Simulation summary

Formula, Symmetry, Functional, Result
NiTi2N3, P-3m1, r²SCAN+rVV10, "maximum atomic magnetic moment μ_max 1.47 μ_B; magnetisation μ0M 0.00 T; spin polarization ratio at the Fermi energy (absolute value) 0.0 %; lowest energy among non-FM spin configurations, referenced to FM -30 meV per magnetic atom"
TcMn6Ir6, Immm, r²SCAN, average volume per atom 14 Å³ per atom